Simulation summary

| Crystal | Space group | Case | Method | Remark | Computed smallest direct gap [eV] | observed |
|---|---|---|---|---|---|---|
| AlVO4 | I-4m2 | - | r2SCAN | - | 0.992 | - |
| (10-10) aluminium nitride surface | - | film 8.1 angstroms in thickness | PBE+D3 | - | 2.716 | bulk AlN (wurtzite, P63mc): band gap 6.2 eV (300 K, direct) |
| (100) KAgSb2S4 surface | C2 | film 17.1 angstroms in thickness | r²SCANh | - | 2.027 | - |
| PbHgSeTe | P63mc | isolated sheet, 1 ML | PBEsol+D3(BJ) | - | 0.689 | - |
| rock salt sodium fluoride | - | - | WC | - | 6.468 | band gap 11.6 eV (NaCl structure) |
| SrCeO3 | P3m1 | (11-20) surface, 3.9 Å film | PBE+D3 | - | 1.902 | - |
| TiSn3Se8 | P2/m | sheet, 2 layers | LDA | doubtful: the gap is so narrow that the bands may be crossed or inverted | 0.145 | - |
| Sn5SSe4 | R-3m | (11-20) surface, 4.2 Å film | LDA | - | 1.161 | - |
| 3R-tungsten(IV) sulfide | - | isolated sheet, 3-layer slab | r²SCAN+D3(BJ) | - | 1.853 | bulk WS2 (3R, R3m): smallest direct gap 2.06 eV (77 K, A exciton transition energy, exciton binding not added) |
| In2Sb2S3Te3 | Cm | isolated sheet, 1 ML | PBE0@PBE | - | 1.306 | - |
| NaGeI3 | P21/m | - | PBE+D3(BJ) | - | 1.870 | - |
| (110) LAH surface | P-43m | film 11.3 angstroms in thickness | LDA | - | 3.558 | - |